Calculated properties

DFT-PBEsol run on NiFe2Se4(001) (space group C2/m), 10.4 Å film finished: net magnetic moment μ = 0.48 μ_B/atom
rev-vdW-DF2 run on H2CoO2 (space group P-3m1) finished: net magnetic moment μ = 0.60 μ_B/atom
DFT (r2SCAN) run on FeRh2Pt(100) (space group I-4m2), 7.6 Å film finished: net magnetic moment μ = 1.23 μ_B/atom
DFT-PBEsol run on Mn2Ga2Sn(10-10) (space group P-3m1), 3.8 Å film finished: net magnetic moment μ = 1.33 μ_B/atom